First-principles data

Hf1 N6 Ti2 Zr3 (space group Cm), V_N^0 (next to 2 Hf, 2 Ti and 2 Zr), 36-atom cell, μi = μi(pure element) / PBEsol / ΔEf: 3.1 eV
cubic diamond (C), H_i^0, 32-atom cell, μi = μi(pure element) / PBE+D3(BJ) (remark: doubtful: it includes the strain energy of another functional's geometry) / ΔEf: 4.9 eV
C5 Ge1 Si5 Sn1 (space group P3m1), V_Si^0 (site 2 of 5), 36-atom cell, μi = μi(pure element) / PBEsol / ΔEf: 5.7 eV
K1 Li1 Te1 (space group P4/nmm), V_Te^0, biaxially strained by -1% in the (001) plane, supercell of 24 atoms, pure-element chemical potentials / PBE / ΔEf: 4.0 eV
S1 Sb4 Se1 Te4 (space group P1), Cu_i^0, 30-atom cell, μi = μi(pure element) / LDA (remark: doubtful: it includes the strain energy of another functional's geometry) / ΔEf: 1.1 eV
ScAlN2 (space group R-3m), neutral Sc vacancy, 28-atom cell, from the pure elements / PBE / ΔEf: 8.2 eV
Mo6 S8 Sb1 (space group R-3), V_S^0 (next to 4 Mo), 30-atom cell, μi = μi(pure element) / r2SCAN (remark: doubtful: it includes the strain energy of another functional's geometry) / ΔEf: 1.7 eV
Al1 Ga1 Ti1 (space group I41md), V_Ti^0 (next to 6 Al, 4 Ga and 2 Ti), 24-atom cell, μi = μi(pure element) / PBEsol / ΔEf: 1.9 eV